First-principles data

When a hydrogen interstitial (H_i) in scheelite-type ErVO4 is calculated with derived from the study of a defect (r²SCAN, against HSE06's band edges), and from the study of self-trapping (r²SCAN, with the carrier's self-interaction removed), the energy change on substituting a proton for a hole is -1.44 eV.